According to HISS, an O vacancy near the amorphous SiO2/β-Ga2O3(010) interface (3.7 Å into the β-Ga2O3 from interface 1, at a site bonded to 3 Ga) (remark: one site in one model; shallow levels aren't counted) has a stable charge with the Fermi level at the VBM of β-Ga2O3 of 2 e and a stable charge with the Fermi level at the CBM of β-Ga2O3 of 0.00 e.